Calculated properties

## bare TiN(100) slab, MoO2Cl2 adsorbed on a full inhibitor layer of pivalic acid (bound by tBuCOOH → C5H9O2* + ½ H2; 3.9 per nm²), less one molecule per cell,, supercell area of 1.78 nm²
transition-state theory on rev-vdW-DF2//r2SCAN+rVV10 results
remark: not checked against measurements; it binds more strongly between the inhibitors; the adsorbed precursor is ionized, so this holds only at about one per cell; with estimated vibrations
Arrhenius desorption activation energy of the intact molecule at 400 °C: 0.46 eV
base-10 logarithm of the rate constant for desorption of the intact molecule in s⁻¹ at 250 °C: 12.0
base-10 logarithm of the rate constant for desorption of the intact molecule in s⁻¹ at 400 °C: 13.0

## a-Si3N4 with 4.3 NH2/nm² and 4.3 NH/nm², H2O adsorbed on a full inhibitor layer of HCOOH (bound by HCOOH + NH2* → CHO2* + NH3; 4.3 per nm²), supercell area of 1.16 nm²
transition-state theory on r2SCAN+rVV10 results
remark: this method missed its lab check on layers' densities and losses; one patch of a glass that a learned potential made; the slab has a lower form
Arrhenius desorption activation energy of the intact molecule at 250 °C: 0.46 eV
log10 of the pre-exponential factor for molecular desorption in s⁻¹ at 250 °C: 15.6
base-10 logarithm of the rate constant for desorption of the intact molecule in s⁻¹ at 150 °C: 10.1
base-10 logarithm of the rate constant for desorption of the intact molecule in s⁻¹ at 250 °C: 11.2
base-10 logarithm of the rate constant for desorption of the intact molecule in s⁻¹ at 350 °C: 11.9
base-10 logarithm of the rate constant for desorption of the intact molecule in s⁻¹ at 450 °C: 12.3

## clean Ru(0001), bis(ethylcyclopentadienyl)ruthenium adsorbed on a full inhibitor layer of methanesulfonic acid (bound by MeSO3H → CH3SO3* + ½ H2; 5.7 per nm²), supercell area of 1.57 nm²
transition-state theory on rev-vdW-DF2//r2SCAN+rVV10 results
remark: not checked against measurements; the reference layer relaxed to a lower form; with estimated vibrations
Arrhenius desorption activation energy of the intact molecule at 250 °C: 0.57 eV
base-10 logarithm of the rate constant for desorption of the intact molecule in s⁻¹ at 150 °C: 11.4
base-10 logarithm of the rate constant for desorption of the intact molecule in s⁻¹ at 250 °C: 12.8

## methyl-functionalized amorphous SiO2 (model of SiOCH) with 2.8 Si-CH3/nm² and 1.4 OH/nm², methoxo(methyl)bis(methylcyclopentadienyl)hafnium adsorbed, supercell area of 1.45 nm²
transition-state theory on rev-vdW-DF2//r2SCAN+rVV10 results
remark: not checked against measurements; one patch of a glass that a learned potential made; the slab may have a lower form
Arrhenius desorption activation energy of the intact molecule at 250 °C: 0.89 eV
base-10 logarithm of the rate constant for desorption of the intact molecule in s⁻¹ at 150 °C: 9.8
base-10 logarithm of the rate constant for desorption of the intact molecule in s⁻¹ at 250 °C: 11.8

## amorphous Al2O3 with 7.2 OH per nm², MoO2Cl2 adsorbed on a full inhibitor layer of 1,2-ethanedithiol (bound by ethanedithiol + OH* → C2H5S2* + H2O; 2.7 per nm²), 1.11 nm² cell
transition-state theory on r2SCAN+rVV10 results
remark: not checked against measurements; one patch of a glass that a learned potential made; the slab has a lower form; with estimated vibrations
Arrhenius desorption activation energy of the intact molecule at 400 °C: 1.01 eV
log10 of the pre-exponential factor for molecular desorption in s⁻¹ at 400 °C: 18.6
base-10 logarithm of the rate constant for desorption of the intact molecule in s⁻¹ at 250 °C: 8.9
base-10 logarithm of the rate constant for desorption of the intact molecule in s⁻¹ at 400 °C: 11.0
base-10 logarithm of the rate constant for desorption of the intact molecule in s⁻¹ at 550 °C: 12.4

## bare W(110), MoOF4 adsorbed on a full inhibitor layer of (dimethylamino)trimethylsilane (bound by SiMe3(NMe2) → SiC5H14N* + ½ H2; 2.0 per nm²), 1.48 nm² cell
transition-state theory on r2SCAN+rVV10 results
remark: not checked against measurements; with estimated vibrations
Arrhenius desorption activation energy of the intact molecule at 400 °C: 1.96 eV
log10 of the pre-exponential factor for molecular desorption in s⁻¹ at 400 °C: 18.5
base-10 logarithm of the rate constant for desorption of the intact molecule in s⁻¹ at 250 °C: -0.4
base-10 logarithm of the rate constant for desorption of the intact molecule in s⁻¹ at 400 °C: 3.9
base-10 logarithm of the rate constant for desorption of the intact molecule in s⁻¹ at 550 °C: 6.5

## a-HfO2 with an OH site density of 6.7 sites/nm², methoxo(methyl)bis(methylcyclopentadienyl)hafnium adsorbed on a full inhibitor layer of aniline (bound by aniline + OH* → C6H6N* + H2O; 4.2 per nm²), less one molecule per cell,, supercell area of 1.19 nm²
transition-state theory on r2SCAN+rVV10 results
remark: not checked against measurements; one patch of a glass that a learned potential made; with estimated vibrations
Arrhenius desorption activation energy of the intact molecule at 250 °C: 0.80 eV
log10 of the pre-exponential factor for molecular desorption in s⁻¹ at 250 °C: 18.8
base-10 logarithm of the rate constant for desorption of the intact molecule in s⁻¹ at 150 °C: 9.2
base-10 logarithm of the rate constant for desorption of the intact molecule in s⁻¹ at 250 °C: 11.1
base-10 logarithm of the rate constant for desorption of the intact molecule in s⁻¹ at 350 °C: 12.3